DFT results

According to DFT (PBE), a (101) slab of tetragonal Zr<sub>4</sub>AuP (P4/mcc) (4.1 Å thick film) has a work function of 3.12 eV.